Computed values

formula & symmetry & case & method & remark & result \\
\hline
Ta-Nb compound TaNb$_{2}$ & No. 139 & (001)-oriented surface, thickness t = 4.9 Å & DFT (r2SCAN) & - & ⟨d$_{NN}$⟩ 2.743 Å; film thickness (nucleus to nucleus) 2.877 Å; min. internuclear distance 2.743 Å \\
V-W-Ru compound VWRu & - & (100) film, thickness ~8 Å, Os replacing the outermost Ru atoms & DFT (PBEsol) & - & ⟨d$_{NN}$⟩ 2.471 Å; separation of the outermost nuclei along the surface normal 5.952 Å; substituent–host nearest-neighbor distance in the film 2.405 Å \\
MnCoSn4 & - & (100) film, about 10 Å thick, with Pb for the outermost Sn & DFT (PBEsol) & - & ⟨d$_{NN}$⟩ 2.631 Å; separation of the outermost nuclei along the surface normal 9.016 Å; substituent–host nearest-neighbor distance in the film 2.675 Å \\
Y-Ru-Sn compound YRuSn$_{2}$ & No. 63 & (001)-oriented surface, thickness t = 7.4 Å & DFT (r2SCAN) & - & ⟨d$_{NN}$⟩ 2.739 Å; film thickness (nucleus to nucleus) 6.613 Å; min. internuclear distance 2.643 Å \\
Mg-Y-Au-In compound Mg$_{2}$Y$_{3}$Au$_{3}$In & No. 38 & (010)-oriented surface, thickness t = 13.0 Å & DFT (r2SCAN) & - & ⟨d$_{NN}$⟩ 2.854 Å; film thickness (nucleus to nucleus) 11.56 Å; min. internuclear distance 2.732 Å \\
(010) Ga$_{2}$Al$_{3}$PAs$_{4}$ surface & No. 44 & thickness t = 8.0 Å & hybrid DFT (HSE06) & - & ⟨d$_{NN}$⟩ 2.409 Å; film thickness (nucleus to nucleus) 6.841 Å; min. internuclear distance 2.333 Å \\
PdTe & R3m & (11-20) surface, 16.6 Å film & DFT (r2SCAN) & - & ⟨d$_{NN}$⟩ 2.671 Å; film thickness (nucleus to nucleus) 15.12 Å; min. internuclear distance 2.634 Å \\
Y-Ag-Cu compound Y$_{3}$AgCu$_{2}$ & No. 123 & (110)-oriented surface, thickness t = 7.4 Å & DFT (r2SCAN) & - & ⟨d$_{NN}$⟩ 2.932 Å; film thickness (nucleus to nucleus) 5.001 Å; min. internuclear distance 2.808 Å \\
(010) Hf$_{5}$C$_{4}$N surface & No. 71 & thickness t = 9.2 Å & DFT (r2SCAN) & - & ⟨d$_{NN}$⟩ 2.242 Å; film thickness (nucleus to nucleus) 6.954 Å; min. internuclear distance 2.171 Å \\
zirconium molybdenum germanide ZrMoGe & No. 62 & (010)-oriented surface, thickness t = 7.1 Å & DFT (r2SCAN) & - & ⟨d$_{NN}$⟩ 2.587 Å; film thickness (nucleus to nucleus) 5.772 Å; min. internuclear distance 2.456 Å \\
(100) In$_{2}$GaP$_{2}$Sb surface & No. 119 & thickness t = 6.3 Å & DFT (r2SCAN) & - & ⟨d$_{NN}$⟩ 2.515 Å; film thickness (nucleus to nucleus) 5.192 Å; min. internuclear distance 2.361 Å \\
Sc2TiAs3 & I4/mmm & (110) surface, 10.6 Å film & DFT (r2SCAN) & - & ⟨d$_{NN}$⟩ 2.609 Å; film thickness (nucleus to nucleus) 8.408 Å; min. internuclear distance 2.452 Å \\
La-Pt-Pd compound La$_{2}$PtPd & No. 166 & (11-20)-oriented surface, thickness t = 6.3 Å & DFT (r2SCAN) & - & ⟨d$_{NN}$⟩ 2.925 Å; film thickness (nucleus to nucleus) 4.178 Å; min. internuclear distance 2.888 Å \\
Ba-Ag-Cu compound Ba$_{2}$AgCu & No. 11 & (010)-oriented surface, thickness t = 4.6 Å & DFT (r2SCAN) & - & ⟨d$_{NN}$⟩ 2.875 Å; film thickness (nucleus to nucleus) 2.648 Å; min. internuclear distance 2.570 Å \\
Mg-Y-Bi compound Mg$_{3}$Y$_{4}$Bi & No. 166 & (11-20)-oriented surface, thickness t = 8.0 Å & DFT (r2SCAN) & - & ⟨d$_{NN}$⟩ 3.201 Å; film thickness (nucleus to nucleus) 5.896 Å; min. internuclear distance 3.161 Å \\
calcium gold antimonide CaAuSb & No. 186 & (10-10)-oriented surface, thickness t = 16.1 Å & DFT (r2SCAN) & - & ⟨d$_{NN}$⟩ 2.828 Å; film thickness (nucleus to nucleus) 14.87 Å; min. internuclear distance 2.659 Å \\
FrCrSe2 & R-3m & (11-20) surface, 5.8 Å film & DFT (r2SCAN) & - & ⟨d$_{NN}$⟩ 2.786 Å; film thickness (nucleus to nucleus) 5.424 Å; min. internuclear distance 2.433 Å \\
gadolinium oxide GdO$_{2}$ & No. 12 & (010)-oriented surface, thickness t = 5.8 Å & DFT (PBEsol) & - & ⟨d$_{NN}$⟩ 1.959 Å; film thickness (nucleus to nucleus) 3.870 Å; min. internuclear distance 1.479 Å \\
barium lutetium tungsten oxide Ba$_{2}$LuWO$_{6}$ & No. 225 & (110)-oriented surface, thickness t = 11.7 Å & DFT (r2SCAN) & - & ⟨d$_{NN}$⟩ 2.125 Å; film thickness (nucleus to nucleus) 11.19 Å; min. internuclear distance 1.795 Å \\
lead iron bismuth oxide Pb$_{2}$FeBiO$_{6}$ & No. 12 & (010)-oriented surface, thickness t = 5.7 Å & DFT (r2SCAN) & not the ground state & ⟨d$_{NN}$⟩ 1.964 Å; film thickness (nucleus to nucleus) 4.802 Å; min. internuclear distance 1.647 Å \\
Pt-Al compound Pt$_{5}$Al & No. 123 & (110)-oriented surface, thickness t = 9.8 Å & DFT (r2SCAN) & - & ⟨d$_{NN}$⟩ 2.631 Å; film thickness (nucleus to nucleus) 8.292 Å; min. internuclear distance 2.493 Å \\
(100) Sr$_{2}$HgAsSb surface & No. 36 & thickness t = 4.6 Å & hybrid DFT (HSE06) & - & ⟨d$_{NN}$⟩ 2.866 Å; film thickness (nucleus to nucleus) 3.163 Å; min. internuclear distance 2.714 Å \\
Ru-Cu-Al compound Ru$_{4}$CuAl$_{5}$ & No. 83 & (101)-oriented surface, thickness t = 11.0 Å & DFT (r2SCAN) & - & ⟨d$_{NN}$⟩ 2.491 Å; film thickness (nucleus to nucleus) 10.11 Å; min. internuclear distance 2.389 Å \\
Hf-Ti-Pd-Al compound HfTiPd$_{4}$Al$_{2}$ & No. 187 & (11-20)-oriented surface, thickness t = 6.3 Å & DFT (r2SCAN) & - & ⟨d$_{NN}$⟩ 2.573 Å; film thickness (nucleus to nucleus) 4.454 Å; min. internuclear distance 2.490 Å \\